First-principles data

## Fe1 H1 La1 Si1 (space group P4/nmm, #129), isolated Co impurity
r2SCAN results
heat of solution of Co on Fe's site: -0.34 eV
heat of solution of Co on Fe's site at saturation: 0.12 eV
change of volume by one atom of Co on Fe's site: -3.2 Å³